DFT results

Formula & Symmetry & Case & Functional & Result \\
\hline
K₂TiWN₄ (potassium titanium tungsten nitride) & I-4 & Ti_{W}[0] defect, 40-site supercell & r²SCAN & net spin moment of the cell 2 μB; largest spin moment on one atom 0.275 μB \\
Sr-Pt-Au-Ga compound Sr₂Pt₃AuGa₄ & C222 & Al_{Ga} defect (site 2 of 3), 1/12 substitution & r²SCAN & lattice constant a 6.282 Å; lattice constant b 6.340 Å; lattice constant c 10.14 Å; mean distance from the doped site to its 4 nearest neighbours 2.542 Å; change in volume per atom -0.090 % \\